amorphous indium gallium oxide with an atomic In:Ga ratio of 1:2, O atom (bonded to 2 In and 1 Ga; 3.79 Å from the defect) at an O vacancy (charge +2; the missing O was bonded to 3 Ga; nearest metals Ga at 1.8 Å, Ga at 2.1 Å, Ga at 2.8 Å, In at 3.1 Å and Ga at 3.5 Å); DFT-r2SCAN (remark: such values missed their lab check; a learned potential made the glass); quadrupole coupling C_Q of ¹⁷O 4.45 MHz; field-gradient asymmetry η 0.82
In-Ga-Zn oxide (amorphous, 4:1:1 metal atomic ratio), O atom (bonded to 3 In at 2.03 to 2.13 Å) (the higher in coupling of 2 such), defect-free, melt-quenched sample 7; r²SCAN with semicore states (remark: such values missed their lab check; a learned potential made the glass); quadrupole coupling C_Q of ¹⁷O 5.83 MHz
amorphous gallium zinc oxide with an atomic Ga:Zn ratio of 2:1, O atom (bonded to 3 Ga; 3.13 Å from the defect) at interstitial H (charge +1; as a hydroxyl; nearest metals Ga at 2.2 Å, Ga at 2.4 Å, Ga at 2.6 Å, Ga at 3.1 Å and Zn at 3.3 Å); DFT-r2SCAN (remark: such values missed their lab check; a learned potential made the glass); quadrupole coupling C_Q of ¹⁷O 5.15 MHz; field-gradient asymmetry η 0.62
In-Ga-Zn oxide (amorphous, 1:1:2 metal atomic ratio), O atom (bonded to 1 In, 1 Ga and 2 Zn; 2.88 Å from the defect) at an O vacancy holding two H (charge +2; as one H on metal and a hydroxyl; the missing O was bonded to 1 In, 1 Ga and 2 Zn; nearest metals Zn at 2.0 Å, Zn at 2.0 Å, In at 2.2 Å, Ga at 2.4 Å and Zn at 3.4 Å); HSE06 on r²SCAN geometries (remark: such values missed their lab check; a learned potential made the glass); quadrupole coupling C_Q of ¹⁷O -2.77 MHz
amorphous gallium zinc oxide with an atomic Ga:Zn ratio of 5:1, O atom (bonded to 3 Ga; 3.26 Å from the defect) at interstitial H (charge -1; as a hydroxyl; nearest metals Ga at 2.3 Å, Ga at 2.3 Å, Zn at 3.0 Å, Ga at 3.0 Å and Ga at 3.1 Å); HSE06 on r²SCAN geometries (remark: such values missed their lab check; a learned potential made the glass; the structure isn't a minimum in HSE06; metals trap two of the electrons); quadrupole coupling C_Q of ¹⁷O 5.96 MHz
amorphous gallium zinc oxide with an atomic Ga:Zn ratio of 1:5, O atom (bonded to 4 Zn; 3.89 Å from the defect) at an O vacancy holding two H (charge 0; as two H on metals; the missing O was bonded to 4 Zn; nearest metals Zn at 1.6 Å, Zn at 2.1 Å, Zn at 2.1 Å, Zn at 2.7 Å and Zn at 3.5 Å); HSE06 on r²SCAN geometries (remark: such values missed their lab check; a learned potential made the glass; includes a lasting rearrangement of the glass); quadrupole coupling C_Q of ¹⁷O 1.82 MHz
In-Ga-Zn oxide (amorphous, 1:1:4 metal atomic ratio), O atom (bonded to 1 Ga and 3 Zn; to 1 In, 1 Ga and 2 Zn without the defect; 3.51 Å from the defect) at interstitial H (charge -1; as a hydroxyl; nearest metals Zn at 2.3 Å, Zn at 2.7 Å, Zn at 2.7 Å, Ga at 2.8 Å and In at 2.8 Å); DFT-r2SCAN (remark: such values missed their lab check; a learned potential made the glass; metals trap two of the electrons, and in HSE06 such forms are almost never as stable as charge +1; includes a lasting rearrangement of the glass); quadrupole coupling C_Q of ¹⁷O -2.53 MHz; field-gradient asymmetry η 0.86
amorphous In-Zn oxide (In:Zn = 1:1), O atom (bonded to 2 In and 2 Zn; 2.84 Å from the defect) at an O vacancy holding one H (charge -1; as H on metal; the missing O was bonded to 1 In and 2 Zn; nearest metals Zn at 1.7 Å, Zn at 1.9 Å, In at 2.1 Å, Zn at 3.3 Å and Zn at 3.5 Å); LAK on r²SCAN geometries (remark: such values missed their lab check; a learned potential made the glass; it may ionize in a larger cell; metals trap two of the electrons, and in HSE06 such forms are almost never as stable as charge +1); quadrupole coupling C_Q of ¹⁷O -1.20 MHz
amorphous indium gallium oxide with an atomic In:Ga ratio of 2:1, O atom (bonded to 3 In; to 3 In and 1 Ga without the defect; 2.66 Å from the defect) at an O vacancy (charge +2; the missing O was bonded to 3 In and 1 Ga; nearest metals In at 2.4 Å, Ga at 2.5 Å, In at 2.5 Å, In at 2.6 Å and Ga at 3.3 Å); LAK on r²SCAN geometries (remark: such values missed their lab check; a learned potential made the glass; includes a lasting rearrangement of the glass); quadrupole coupling C_Q of ¹⁷O 4.40 MHz
melt-quenched amorphous InGaZnO4 (quench rate 3 K/ps), O atom (bonded to 2 Ga and 1 Zn; 2.87 Å from the defect) at interstitial H (charge +1; as a hydroxyl; nearest metals Ga at 2.3 Å, Ga at 2.6 Å, In at 2.8 Å, Zn at 2.9 Å and In at 3.0 Å); DFT-r2SCAN (remark: such values missed their lab check; a learned potential made the glass; includes a lasting rearrangement of the glass; the sign means little, as η is near 1); quadrupole coupling C_Q of ¹⁷O 5.60 MHz; field-gradient asymmetry η 0.99
In-Ga-Zn oxide (amorphous, 3:1:1 metal atomic ratio), O atom (bonded to 3 In and 1 Zn; 3.28 Å from the defect) at interstitial H (charge -1; as H on metal; nearest metals Zn at 1.6 Å, In at 1.9 Å, In at 2.3 Å, Zn at 3.0 Å and Zn at 3.5 Å); DFT-r2SCAN (remark: such values missed their lab check; a learned potential made the glass; usually not the lowest form at this charge); quadrupole coupling C_Q of ¹⁷O 2.60 MHz; field-gradient asymmetry η 0.26
amorphous In-Ga-Zn oxide (In:Ga:Zn = 3:2:1), O atom (bonded to 3 In and 1 Zn at 2.08 to 2.36 Å), defect-free, quenched sample 5; r²SCAN with semicore states (remark: such values missed their lab check; a learned potential made the glass); quadrupole coupling C_Q of ¹⁷O 3.57 MHz
amorphous indium gallium oxide with an atomic In:Ga ratio of 1:1, O atom (bonded to 1 In and 2 Ga; 2.70 Å from the defect) at interstitial H (charge -1; as H on metal; nearest metals In at 1.8 Å, Ga at 2.9 Å, Ga at 3.0 Å, Ga at 3.2 Å and Ga at 3.3 Å); LAK on r²SCAN geometries (remark: such values missed their lab check; a learned potential made the glass; usually not the lowest form at this charge); quadrupole coupling C_Q of ¹⁷O 4.88 MHz
In-Ga-Zn oxide (amorphous, 2:1:1 metal atomic ratio), O atom (bonded to 3 In and 1 Zn; 3.43 Å from the defect) at an O vacancy holding one H (charge +1; as H on metal; the missing O was bonded to 1 In and 2 Ga; nearest metals Ga at 1.7 Å, Ga at 2.2 Å, In at 2.3 Å, In at 3.0 Å and Zn at 3.4 Å); DFT-r2SCAN (remark: such values missed their lab check; a learned potential made the glass); quadrupole coupling C_Q of ¹⁷O 2.07 MHz; field-gradient asymmetry η 0.69
amorphous In-Zn oxide (In:Zn = 5:1), O atom (bonded to 4 In at 2.14 to 2.43 Å), defect-free, quenched sample 7; r²SCAN with semicore states (remark: such values missed their lab check; a learned potential made the glass); quadrupole coupling C_Q of ¹⁷O -2.68 MHz
In-Ga-Zn oxide (amorphous, 2:1:3 metal atomic ratio), O atom (bonded to 4 In at 2.14 to 2.48 Å), defect-free, melt-quenched sample 5; LAK on r²SCAN geometries (remark: such values missed their lab check; a learned potential made the glass); quadrupole coupling C_Q of ¹⁷O -3.17 MHz